Within r²SCAN, As1 Ga2 In1 Sb2 in P3m1, No. 156 (-1.5% (101̄0) biaxial strain) (remark: without LO-TO splitting) is found to have an ω_max(Γ) of 228 1/cm.
Cl6 Cs1 Rb2 Tl1 in R3, No. 146 was studied in HSE06 (remark: without LO-TO splitting), where its ω_max(Γ) equals 249 1/cm.
O2 Ti1 in Pna2₁, No. 33 (lattice parameters set to GeO₂ values) was studied in PET-MAD-S 1.6 (machine-learned potential), where its minimum optical phonon frequency ω_min at the Γ point (imaginary modes negative) equals 53.50 1/cm.
Cu2 Ge2 La1 Y1 in P3̄m1, No. 164 was studied in PBEsol, where its ΔE_f equals -0.72 eV atom⁻¹.
Within optB88-vdW, Ir2 Mg1 Sn2 in P3̄m1, No. 164 (+0.75% (112̄0) biaxial strain) is found to have a DOS near E_F (about ±0.2 eV) of 0.406 states/eV per atom.
Mo2 Ti3 Zn1 in Cmmm, No. 65 was studied in PBEsol, where its ΔE_f equals -0.17 eV atom⁻¹.
Within HSE06, Ge1 Li1 Rh1 Ti1 in F4̄3m, No. 216 is found to have a calculated energy gap of 1.91 eV.
Cu1 Mg1 Ni1 Ti1 in F4̄3m, No. 216 was studied in HLE17, where its calculated energy gap equals 0.00 eV.
Ag1 Pd2 Sn1 in P4/mmm, No. 123 (lattice parameters set to Au₂AgSn values) was studied in LDA (remark: doubtful), where its avg. Fermi velocity v_F equals 6.820 10⁵ m/s.
Al1 Fe2 Pt2 in C2/m, No. 12 was studied in optB88-vdW, where its calculated energy gap equals 0.00 eV.
Within PET-OMAD-S (machine-learned potential), P3 S1 Sc4 in Pm3̄m, No. 221 is found to have an average volume per atom of 17.8 Å³ per atom.
Lu4 N1 O3 in Pm3̄m, No. 221 was studied in r²SCAN, where its ΔE_f equals -2.71 eV atom⁻¹.
NiSnGe in F-43m was studied in optB88-vdW, where its average volume per atom equals 18.6 Å³ per atom.
alpha-Zn₃V₂O₈ was studied in r2SCAN+D3(BJ)-ATM, where its ΔE_f equals -2.16 eV atom⁻¹.
cubic BaOsO₃ (at 12 GPa) was studied in BEEF-vdW (remark: without LO-TO splitting), where its ω_max(Γ) equals 620 1/cm.
Ge3 Sn1 Ta4 in Pm, No. 6 was studied in r²SCAN, where its ⟨d_NN⟩ (Ta site, 4-fold coordination) equals 2.782 angstrom.